Within r²SCAN+rVV10//rev-vdW-DF2, the reaction Rh(CH2CHCH2)(CO)* → Rh(CO)* + CH2CHCH2* on Rh(111) (remark: this method puts whole depositions too far uphill; the slab's lower magnetic state isn't used) is found to have an energy of reaction with all species adsorbed separately of 0.05 eV. Within rev-vdW-DF2, CCHCH(C)O(ads) → CCHCHO(ads) + C(ads) on Ru(0001) (remark: not checked against measurements) is found to have an energy of reaction with all species adsorbed separately of -0.73 eV. The reaction C3H7* → H* + C3H6(g) (β-hydride elimination; the group's β H atom goes to the Si atom that bore the alkyl) at the two atoms of one dimer (Si-C3H7 and Si-H) on Si(001)-(2×1), bare except at the reaction site (2.36 nm² surface cell) was studied in rev-vdW-DF2//r²SCAN+rVV10 (remark: not checked against measurements), where its energy change of reaction, final state = separated products equals 1.53 eV. the surface reaction CH₃N(CH₃)CH₂C(CH₃)(O)O* + O* ⟶ CH₃N(CH₃)CHC(CH₃)(O)O* + OH* on the Cu(111) slab was studied in optB88-vdW//rev-vdW-DF2 (remark: not checked against measurements), where its energy of reaction with all species adsorbed separately equals 0.21 eV. Within RPBE//rev-vdW-DF2, CH₂C(a) → CHC(a) + H(a) on CoAl(110)-Al/Co (remark: not checked against measurements) is found to have an energy of reaction with all species adsorbed separately of 0.16 eV. Within RPBE//rev-vdW-DF2, *CH₂CCH₂ → *CH₂C + *CH₂ on the Si-terminated (112) facet of tetragonal-phase WSi₂ (remark: not checked against measurements; the surface itself rearranges) is found to have an energy of reaction with all species adsorbed separately of 0.15 eV. The reaction MoO2Br2 → MoO2Br* + Br* at a full inhibitor layer of butanethiol (bound by BuSH → C4H9S* + ½ H2; 5.6 per nm²), less one molecule per cell, on bare TiN(100) (1.78 nm² cell) was studied in optB88-vdW//r²SCAN+rVV10 (remark: not checked against measurements; other bonds change too; the inhibitors move aside, over an unknown barrier; the reference layer relaxed to a lower form), where its ΔE, separated reactants → adsorbed products equals -2.09 eV. The reaction HfCp2Me2 → Hf(C5H5)2Me* + Me* (HfCp2Me2 = bis(cyclopentadienyl)dimethylhafnium) on a-TiO₂ with a surface OH coverage of 4.1 per nm² (1.46 nm² supercell) was studied in rev-vdW-DF2//r²SCAN+rVV10 (remark: not checked against measurements; one patch of a glass that a learned potential made), where its ΔE, separated reactants → adsorbed products equals -1.30 eV. Within optB88-vdW//rev-vdW-DF2, the splitting of surface-bound SiI into adsorbed iodine and silicon atoms on Mo(321) (remark: not checked against measurements) is found to have an energy of reaction with all species adsorbed separately of -2.17 eV. Within r²SCAN+rVV10, the reaction SiCl2(g) → SiCl2* (addition to dangling bonds; the Si atom bridges the two sites) at two bonded surface atoms (bare Ge and bare Ge) on otherwise hydrogen-terminated Ge(110) surface (1.36 nm² surface cell) (remark: not checked against measurements) is found to have an E(product) − E(separated reactants) of -1.85 eV. Within RPBE//rev-vdW-DF2, the reaction WOCl4* → WCl4* + O* on W(110) (remark: this method puts whole depositions too far uphill) is found to have an energy of reaction with all species adsorbed separately of -0.92 eV. Within RPBE//r²SCAN+rVV10, the reaction C (second layer) + Si (top layer) → C (top layer) + Si (second layer) (direct exchange between the top two layers; the two bonded atoms swap places directly, with no adatom or vacancy to help) on clean Si(001)-(2×1) surface, εxx = εyy = −1.5% (2.29 nm² surface cell) (remark: not checked against measurements; a bare dimer is flat rather than buckled in some state) is found to have a reaction energy of -0.15 eV and a reaction energy into the product at the optimal site identified of -0.35 eV. Within RPBE//rev-vdW-DF2, CCHCHCHC* dissociation to CHCHC* + CHC* on Al₃Ti(110)-Al (remark: not checked against measurements) is found to have an energy of reaction with all species adsorbed separately of 0.49 eV. Within rev-vdW-DF2//r²SCAN+rVV10, the reaction Hf(NEtMe)4 → Hf(NEtMe)3* + NEtMe* (dissociative adsorption) on uncovered monoclinic HfO₂(1̄11) (1.31 nm² surface cell) (remark: not checked against measurements) is found to have an E(product) − E(separated reactants) of -2.71 eV and a ΔE_rxn from the separated reactants to the product, at the most favourable site found of -3.46 eV. Within rev-vdW-DF2, the reaction acac* → CH3C(CH)O* + CH3CO* on Ni/Si-terminated NiSi(111) (acac: acetylacetonate) (remark: not checked against measurements) is found to have an energy of reaction with all species adsorbed separately of -0.45 eV. Within rev-vdW-DF2, splitting of chemisorbed SiH₂Cl into adsorbed SiH₂ and a chlorine adatom on Si-terminated MoSi₂(112) with the tetragonal structure (remark: not checked against measurements) is found to have an energy of reaction with all species adsorbed separately of -0.46 eV. Within r²SCAN+rVV10, the reaction Hhfac → hfac* + H* (by O-H scission, opening one of the surface's Si-O bonds; Hhfac = hexafluoroacetylacetone (enol)) on a-SiO₂ with a surface OH coverage of 4.1 per nm² (1.45 nm² supercell) (remark: not checked against measurements; one patch of a glass that a learned potential made; the slab has a lower form) is found to have a ΔE, separated reactants → adsorbed products of -0.40 eV. the reaction Sc(C2H5)Br2* → ScBr2* + C2H5* on Al/Sc-terminated Al3Sc(111) was studied in rev-vdW-DF2 (remark: this method puts whole depositions too far uphill), where its energy of reaction with all species adsorbed separately equals 0.11 eV. Within RPBE//rev-vdW-DF2, the loss of one Cl atom from adsorbed SiCl₂CH₃ to the Ni(111) surface, leaving SiClCH₃* and Cl* (remark: not checked against measurements) is found to have an energy of reaction with all species adsorbed separately of -0.45 eV. Within HSE06-D3(BJ)//r²SCAN+rVV10, the reaction O-H* + Zr(NEtMe)4 → O-Zr(NEtMe)3* + HNEtMe (first ligand exchange) on hydroxylated α-Al2O3(0001), with 15.3 bridging OH per nm² (1.37 nm² cell) (remark: not checked against measurements; other bonds change too) is found to have a reaction energy from separated reactants to separated products of -2.03 eV. the reaction SiH2F2* → SiH2F* + F* on Si-terminated TaSi2(10-12) was studied in optB88-vdW//rev-vdW-DF2 (remark: not checked against measurements), where its energy of reaction with all species adsorbed separately equals -0.01 eV. CH₃Cl_ad → CH₃_ad + Cl_ad on RhSi(011) (MnP-type, Si-terminated, axes b < a < c) was studied in r²SCAN+rVV10//rev-vdW-DF2 (remark: not checked against measurements), where its energy of reaction with all species adsorbed separately equals -2.14 eV. the reaction Ni(EtCp)* → Ni* + (EtCp)* on Si-terminated NiSi2(111) was studied in rev-vdW-DF2 (remark: this method puts whole depositions too far uphill), where its energy of reaction with all species adsorbed separately equals 0.32 eV. the reaction cyclo[CH(SiH3)CHCHCHCH]* → cyclo[CH(SiH2)CHCHCHCH]* + H* on Si-terminated Mo3Si(110) was studied in RPBE//rev-vdW-DF2 (remark: not checked against measurements), where its energy of reaction with all species adsorbed separately equals 0.19 eV.